Computed values

Formula, Space group, System, Theory, Result
CaLa2Au6, "P6/mmm, #191", -, DFT-PBEsol, C33 61.21 GPa; C44 18.73 GPa; maximum zone-centre phonon frequency ω_max of the modelled cell 149.9 1/cm; Voigt-Reuss-Hill Poisson ratio ν_VRH 0.413; longitudinal sound speed in the polycrystalline material 2.801 km s⁻¹; S-wave velocity of the polycrystalline material 1.077 km s⁻¹
Ir2Rh3, "P21/m, #11", "(010) slab, 3.8 Å thick film", DFT-HSE06, E_vac − EF 5.39 eV